DFT results

| Formula | Space group | System | Method | Remark | Result |
|---|---|---|---|---|---|
| Sc2InGaO6 | R3 | -2.4% uniaxial strain along [11-20] | MACE-MPA-0 (machine-learned potential) | - | total energy per atom referenced to zero strain 4.158 meV atom⁻¹; uniaxial tensile stress (negative in compression) -4.607 GPa |
| α-Zn3P2 | No. 137 | (100) biaxial strain, ε = -3% | PET-OMat-S (machine-learned potential) | - | total energy per atom referenced to zero strain 14.09 meV atom⁻¹; avg. in-plane stress (+ = tension) -4.043 GPa |
| ordered Hf0.5Ti0.5O2 | No. 13 | ε_[001] = -1%, uniaxial | MACE-MPA-0 (machine-learned potential) | - | total energy per atom referenced to zero strain 0.831 meV atom⁻¹; uniaxial tensile stress (negative in compression) -2.371 GPa |
| YSc2Ga3N6 | No. 5 | (010) biaxial strain, ε = +1.5% | PET-OMat-S+D3(BJ) (machine-learned potential) | - | total energy per atom referenced to zero strain 6.154 meV atom⁻¹; avg. in-plane stress (+ = tension) 5.837 GPa |
| In4GaAlN6 | No. 8 | +2% strain along the [001] axis, no transverse cell relaxation | PET-OMAD-S (machine-learned potential) | - | total energy per atom referenced to zero strain 4.035 meV atom⁻¹; uniaxial tensile stress (negative in compression) 4.569 GPa |
| SiO2 | No. 56 | (100) biaxial strain, ε = +1.6% | Tersoff (force field) | - | total energy per atom referenced to zero strain 3.013 meV atom⁻¹; avg. in-plane stress (+ = tension) 2.032 GPa |
| mullite-type Bi2Al4O9 | - | (001) biaxial strain, ε = -1% | PET-MAD-S 1.6 (machine-learned potential) | - | total energy per atom referenced to zero strain 1.928 meV atom⁻¹; avg. in-plane stress (+ = tension) -2.597 GPa |
| ordered CsTlBr1.5Cl1.5 | No. 42 | +1.6% strain along the [010] axis, no transverse cell relaxation | GGA-PBEsol | - | total energy per atom referenced to zero strain 0.862 meV atom⁻¹; uniaxial tensile stress (negative in compression) 0.546 GPa |
| Ge3Si2 | R-3m | -2.4% biaxial strain in the (0001) plane | GGA-PBEsol | - | total energy per atom referenced to zero strain 15.76 meV atom⁻¹; avg. in-plane stress (+ = tension) -4.975 GPa |
| LaYO3 | No. 156 | ε_[11-20] = +3%, uniaxial | PET-OMAD-S+D3(BJ) (machine-learned potential) | doubtful: it relaxed to a cell whose proportions differ from the given one's by over 8% | total energy per atom referenced to zero strain -2.395 meV atom⁻¹; uniaxial tensile stress (negative in compression) 2.196 GPa |
| InGaAlN3 | P3m1 | +1.2% uniaxial strain along [0001] | PET-MAD-S 1.6 (machine-learned potential) | - | total energy per atom referenced to zero strain 1.640 meV atom⁻¹; uniaxial tensile stress (negative in compression) 3.587 GPa |
| HfNb2MoN4 | P2/m | +3% biaxial strain in the (001) plane | MACE-MPA-0 (machine-learned potential) | - | total energy per atom referenced to zero strain 28.13 meV atom⁻¹; avg. in-plane stress (+ = tension) 12.14 GPa |
| Na2GeO3 | No. 36 | (001) biaxial strain, ε = -3% | PET-OMat-S (machine-learned potential) | - | total energy per atom referenced to zero strain 9.303 meV atom⁻¹; avg. in-plane stress (+ = tension) -3.486 GPa |
| PbGe4Se3Te2 | No. 160 | (0001) biaxial strain, ε = +2.4% | DFT-LDA | - | total energy per atom referenced to zero strain 8.241 meV atom⁻¹; avg. in-plane stress (+ = tension) 2.251 GPa |
| NaNO2 | Imm2 | +1% uniaxial strain along [010] | PBEsol+D3 | - | total energy per atom referenced to zero strain 0.226 meV atom⁻¹; uniaxial tensile stress (negative in compression) 0.500 GPa |
| AlSb | No. 216 | (111) biaxial strain, ε = +1.2% | PET-OMAD-S (machine-learned potential) | - | total energy per atom referenced to zero strain 2.922 meV atom⁻¹; avg. in-plane stress (+ = tension) 1.340 GPa |
| 1T-SnSe2 | P-3m1 | +3% biaxial strain in the (0001) plane | rev-vdW-DF2 | - | total energy per atom referenced to zero strain 12.15 meV atom⁻¹; avg. in-plane stress (+ = tension) 2.273 GPa |
| ordered YSc1.5Al0.5N3 | No. 156 | (0001) biaxial strain, ε = +1.5% | PET-OMat-S (machine-learned potential) | - | total energy per atom referenced to zero strain 7.027 meV atom⁻¹; avg. in-plane stress (+ = tension) 6.080 GPa |
| HfGeO4 | No. 65 | ε_[010] = -0.75%, uniaxial | GGA-PBE | - | total energy per atom referenced to zero strain 1.040 meV atom⁻¹; uniaxial tensile stress (negative in compression) -3.539 GPa |
| NaYC2O6 | No. 5 | ε_[100] = -1.6%, uniaxial | MACE-MPA-0 (machine-learned potential) | - | total energy per atom referenced to zero strain 0.807 meV atom⁻¹; uniaxial tensile stress (negative in compression) -1.297 GPa |
| Li2O | No. 225 | +3.6% biaxial strain in (110), no Poisson relaxation | PBE+D3 | - | total energy per atom referenced to zero strain 12.58 meV atom⁻¹; avg. in-plane stress (+ = tension) 6.252 GPa |
| In6PNAs4 | No. 25 | (001) biaxial strain, ε = -1.2% | PET-OMat-S (machine-learned potential) | - | total energy per atom referenced to zero strain 1.710 meV atom⁻¹; avg. in-plane stress (+ = tension) -0.895 GPa |
| Ge9Si | R3m | -3.6% biaxial strain in the (0001) plane | GFN1-xTB (tight binding) | - | total energy per atom referenced to zero strain 28.79 meV atom⁻¹; avg. in-plane stress (+ = tension) -5.414 GPa |
| Ti3Nb2N5 | No. 166 | (10-10) biaxial strain, ε = -1.6% | PET-OMAD-S (machine-learned potential) | - | total energy per atom referenced to zero strain 7.669 meV atom⁻¹; avg. in-plane stress (+ = tension) -7.816 GPa |
| Cs3ZnCl5 | No. 140 | ε_[100] = +1%, uniaxial | GGA-PBEsol | - | total energy per atom referenced to zero strain 0.091 meV atom⁻¹; uniaxial tensile stress (negative in compression) 0.128 GPa |
| ordered SbAsSe1.5Te1.5 | No. 6 | +2.4% strain along the [100] axis, no transverse cell relaxation | PET-OMAD-S+D3(BJ) (machine-learned potential) | - | total energy per atom referenced to zero strain 2.590 meV atom⁻¹; uniaxial tensile stress (negative in compression) 1.300 GPa |
| ScAlO3 | R3 | -1% biaxial strain in the (0001) plane | PET-MAD-S 1.6+D3(BJ) (machine-learned potential) | - | total energy per atom referenced to zero strain 2.936 meV atom⁻¹; avg. in-plane stress (+ = tension) -4.795 GPa |
| ordered Cd0.5Zn0.5Se0.5Te0.5 | No. 160 | (10-10) biaxial strain, ε = -2.4% | MACE-MPA-0 (machine-learned potential) | - | total energy per atom referenced to zero strain 7.549 meV atom⁻¹; avg. in-plane stress (+ = tension) -1.673 GPa |
| MgZnSiO4 | No. 12 | -3% strain along the [010] axis, no transverse cell relaxation | rigid-ion Morse (force field) | - | total energy per atom referenced to zero strain 4.739 meV atom⁻¹; uniaxial tensile stress (negative in compression) -5.103 GPa |
| GeSiO4 | C2221 | +3.6% shear strain between [010] and [100] | PET-OMAD-S (machine-learned potential) | - | total energy per atom referenced to zero strain 1.413 meV atom⁻¹; τ 0.892 GPa |
| rock salt InN | No. 225 | (001) biaxial strain, ε = +1.5% | GGA-PBE | - | total energy per atom referenced to zero strain 4.270 meV atom⁻¹; avg. in-plane stress (+ = tension) 3.530 GPa |
| K3ZnH5 | No. 140 | +1.5% biaxial strain in (100), no Poisson relaxation | PET-OMat-S (machine-learned potential) | - | total energy per atom referenced to zero strain 0.991 meV atom⁻¹; avg. in-plane stress (+ = tension) 0.571 GPa |